A C atom (in a molecule with no bond to the surface; bonded to H, O and C) of intact adsorbed MeCHO on SiO<sub>2</sub>(101) (α-cristobalite, single SiOH: 4.9 nm⁻²) (θ = 0.61 nm⁻²) was studied in PBEsol ΔSCF on r2SCAN+rVV10 geometries (remark: not checked against measurements; at best metastable, as a reacted form is lower; less sure, as electrons probably drifted into a level that the hole pulls down), where its core-level C 1s binding-energy shift (relative to C bonded to H, O and C in gaseous MeCHO) equals 0.12 eV.